{"formula": "amorphous Ga-Zn oxide (Ga:Zn = 5:1)", "case": "Ga atom (neighbours O at 1.84, 1.85 and 1.86 Å; H at 1.58 Å; nearest metal Ga at 3.00 Å; 1.58 Å from the defect) at interstitial H (charge -1; as H on metal; nearest metals Ga at 1.6 Å, Zn at 1.9 Å, Ga at 3.0 Å, Ga at 3.2 Å and Ga at 3.2 Å)", "xc": "LAK ΔSCF on r2SCAN geometries", "remark": "not checked against measurements; a learned potential made the glass; usually not the lowest form at this charge; without the cell's charged background, about 0.2 eV higher per unit of positive charge", "core-level Ga 2p binding-energy shift (relative to its element's mean in the defect-free film) [eV]": 0.29}
{"formula": "non-crystalline In–Ga–Zn oxide with [In]:[Ga]:[Zn] = 1:3:2", "case": "Ga atom (with a share of the trapped electrons; neighbours O at 1.84, 1.95 and 2.05 Å; nearest metal Zn at 2.45 Å; 1.38 Å from the defect) at an O vacancy (charge 0; the missing O was bonded to 1 Ga and 3 Zn; nearest metals Zn at 1.2 Å, Ga at 1.4 Å, Zn at 3.0 Å, Zn at 3.2 Å and Ga at 3.2 Å)", "xc": "HSE06 ΔSCF on r2SCAN geometries", "remark": "not checked against measurements; a learned potential made the glass; includes a lasting rearrangement of the glass", "core-level Ga 2p binding-energy shift (relative to its element's mean in the defect-free film) [eV]": -0.70}
{"formula": "amorphous In-Ga-O with In:Ga = 1:5", "case": "Ga atom (with a share of the trapped electrons; neighbours O at 1.86, 1.95 and 1.97 Å; nearest metal In at 2.62 Å; 1.04 Å from the defect) at an O vacancy (charge 0; the missing O was bonded to 2 In and 2 Ga; nearest metals Ga at 1.0 Å, Ga at 2.2 Å, In at 2.2 Å, In at 2.8 Å and Ga at 3.2 Å)", "xc": "LAK ΔSCF on r2SCAN geometries", "remark": "not checked against measurements; a learned potential made the glass", "core-level Ga 2p binding-energy shift (relative to its element's mean in the defect-free film) [eV]": -0.25}
{"formula": "am-Ga2O3", "case": "Ga atom (neighbours O at 1.83, 1.84, 1.88 and 1.91 Å; nearest metal Ga at 3.06 Å; 2.39 Å from the defect) at interstitial H (charge +1; as a hydroxyl; nearest metals Ga at 2.3 Å, Ga at 2.4 Å, Ga at 2.7 Å, Ga at 2.7 Å and Ga at 3.0 Å)", "xc": "LAK ΔSCF on r2SCAN geometries", "remark": "not checked against measurements; a learned potential made the glass; without the cell's charged background, about 0.2 eV higher per unit of positive charge", "core-level Ga 2p binding-energy shift (relative to its element's mean in the defect-free film) [eV]": 0.59}
{"formula": "amorphous Ga-Zn-O with Ga:Zn = 2:1", "case": "Ga atom (neighbours O at 1.81, 1.84, 1.87 and 1.89 Å; nearest metal Ga at 3.09 Å), pristine, quenched model 7", "xc": "LAK ΔSCF on r2SCAN geometries", "remark": "not checked against measurements; a learned potential made the glass", "core-level Ga 2p binding-energy shift (relative to its element's mean in the defect-free film) [eV]": 0.04}
{"formula": "amorphous InGaZnO4 (cooled at 3 K/ps)", "case": "Ga atom (with a share of the trapped electrons; neighbours O at 1.84, 1.96 and 1.97 Å; nearest metal Zn at 2.44 Å; 1.64 Å from the defect) at an O vacancy holding one H (charge -1; as H on metal; the missing O was bonded to 2 Ga and 2 Zn; nearest metals Ga at 1.6 Å, Zn at 1.7 Å, Zn at 2.0 Å, Ga at 2.5 Å and Zn at 3.4 Å)", "xc": "HSE06 ΔSCF on r2SCAN geometries", "remark": "not checked against measurements; a learned potential made the glass; it may ionize in a larger cell; metals trap two of the electrons, and in HSE06 such forms are almost never as stable as charge +1; without the cell's charged background, about 0.2 eV higher per unit of positive charge", "core-level Ga 2p binding-energy shift (relative to its element's mean in the defect-free film) [eV]": -0.79}
{"formula": "non-crystalline In–Ga–Zn oxide with [In]:[Ga]:[Zn] = 1:4:1", "case": "Ga atom (neighbours O at 1.82, 1.85, 1.87 and 1.90 Å; nearest metal Zn at 2.98 Å), pristine, quenched model 5", "xc": "r2SCAN ΔSCF", "remark": "not checked against measurements; a learned potential made the glass", "core-level Ga 2p binding-energy shift (relative to its element's mean in the defect-free film) [eV]": -0.04}
{"formula": "amorphous Ga-Zn-O with Ga:Zn = 1:1", "case": "Ga atom (with a share of the trapped electrons; neighbours O at 1.85, 1.87 and 2.02 Å; nearest metal Ga at 2.55 Å; 1.7 Å from the defect) at an O vacancy (charge 0; the missing O was bonded to 2 Ga and 1 Zn; nearest metals Ga at 1.5 Å, Ga at 1.7 Å, Ga at 3.5 Å, Ga at 3.6 Å and Zn at 3.6 Å)", "xc": "r2SCAN ΔSCF", "remark": "not checked against measurements; a learned potential made the glass; includes a lasting rearrangement of the glass", "core-level Ga 2p binding-energy shift (relative to its element's mean in the defect-free film) [eV]": 0.10}
{"formula": "sapphire (aluminium oxide)", "case": "Ge_Al–Ga_Al center, charge +1, atom: Ga with 6 O at 1.87 to 2.10 Å, part of the defect", "xc": "HSE06 ΔSCF on r2SCAN geometries", "remark": "such values missed their lab check, which had only other elements", "core-level Ga 2p binding-energy shift (relative to Ga on Al's site at charge 0) [eV]": 0.60}
{"formula": "non-crystalline In–Ga–Zn oxide with [In]:[Ga]:[Zn] = 1:2:1", "case": "Ga atom (neighbours O at 1.78, 1.85, 1.86 and 2.10 Å; nearest metal Zn at 2.91 Å; 2.61 Å from the defect) at an O vacancy (charge +2; the missing O was bonded to 1 In, 1 Ga and 1 Zn; nearest metals In at 2.1 Å, Zn at 2.3 Å, Ga at 2.6 Å, Ga at 3.7 Å and Ga at 3.9 Å)", "xc": "r2SCAN ΔSCF", "remark": "not checked against measurements; a learned potential made the glass; without the cell's charged background, about 0.2 eV higher per unit of positive charge", "core-level Ga 2p binding-energy shift (relative to its element's mean in the defect-free film) [eV]": 0.43}
{"formula": "non-crystalline In–Ga–Zn oxide with [In]:[Ga]:[Zn] = 2:3:1", "case": "nearest metal to an H on metal at an O vacancy holding one H (charge -1; with two electrons trapped on metals)", "xc": "HSE06 ΔSCF on r2SCAN geometries", "remark": "not checked against measurements; a learned potential made the glass; without the cell's charged background, about 0.2 eV higher per unit of positive charge; most sites may ionize in a larger cell; some sites aren't minima in HSE06; some sites include a lasting rearrangement of the glass; most sites are probably less stable than at charge +1", "core-level Ga 2p binding-energy shift (relative to its element's mean in the defect-free film, mean over 21 sites where that is Ga) [eV]": -0.20, "core-level Ga 2p binding-energy shift (relative to its element's mean in the defect-free film, lowest of 21 sites where that is Ga) [eV]": -0.73, "core-level Ga 2p binding-energy shift (relative to its element's mean in the defect-free film, highest of 21 sites where that is Ga) [eV]": 0.32, "core-level Ga 2p binding-energy shift (relative to its element's mean in the defect-free film, mean over the 11 sites where it's bonded to 3 O and 1 H) [eV]": -0.01, "core-level Ga 2p binding-energy shift (relative to its element's mean in the defect-free film, mean over the 10 sites where it's bonded to 4 O and 1 H) [eV]": -0.41}
{"formula": "overlayer of Al2O3 on (001)-oriented GaSb terminated by gallium atoms", "case": "Ga atom (bonded to 3 O at 1.92 to 2.08 Å and 1 Sb at 2.69 Å; at the interface) in a stack", "xc": "HSE06 ΔSCF", "remark": "atoms' shifts narrowly missed their lab check; one small model of the interface", "core-level Ga 2p binding-energy shift (relative to the mean line inside the GaSb) [eV]": 1.10}